Ti6GaSi in P-6m2, Ge at the Si position, on 1 of 6 sublattice sites / hybrid DFT (HSE06) / density of states within about 0.4 eV of the Fermi level: 0.519 states/eV per atom
Ti9ZnIn2 in P4/mmm, neutral Zn-on-Ti antisite (site 2 of 4), 24-atom cell, from the pure elements / DFT (PBEsol) / formation energy: 0.16 eV
Ag2Cu in C2/m, Pd at the Ag position (site 3 of 3), on 1 of 24 sublattice sites / DFT (PBEsol) / substitution energy: -0.20 eV
In3GaN4 in R-3m, neutral Ga-on-In antisite defect (site 2 of 2), simulation box of 32 atoms / DFT (r2SCAN) / mean outward shift of the defect site's first shell of neighbours: -0.084 Å / largest shift of a host atom: 0.085 Å
MgCuSnS4 in Imma, Bi at the Mg position, on 1 of 4 sublattice sites / DFT-LDA / density of states within about 0.4 eV of the Fermi level: 0.516 states/eV per atom
MgScCu2 in Fm-3m, Cd at the Mg position, on 1 of 8 sublattice sites / SOGGA / density of states within about 0.4 eV of the Fermi level: 0.622 states/eV per atom
NbVMo6 in P4/mmm, Ti at the Nb position, on 1 of 4 sublattice sites / r2SCAN+SOC / density of states within about 0.4 eV of the Fermi level: 0.540 states/eV per atom
HfN in P63/mmc, (10-10)-oriented surface, 5.4-Å-thick slab / DFT (r2SCAN) / mean distance to the nearest neighbour: 2.168 Å / distance between the film's outermost nuclei: 3.984 Å / shortest distance between two atoms: 2.147 Å
Ga2Se5 in I4/m / PET-MAD-S 1.6 (machine-learned potential) / shear modulus (Hill average): 21.61 GPa / Young's modulus (Hill average): 50.23 GPa / elastic constant C11: 53.46 GPa / elastic constant C12: -4.51 GPa / elastic constant C13: 14.15 GPa / elastic constant C33: 83.16 GPa
YGaAl2 in P4/mmm, Sn at the Al position, on 1 of 16 sublattice sites / r2SCAN+SOC / density of states within about 0.4 eV of the Fermi level: 0.329 states/eV per atom
La2Pd6B in R-3m, (0001)-oriented surface, 10.3-Å-thick slab / hybrid DFT (HSE06) / density of states within about 0.2 eV of the Fermi level: 0.265 states/eV per atom
HfZrTi2Sn2S12 in P1 / DFT-LDA / calculated band gap: 0.33 eV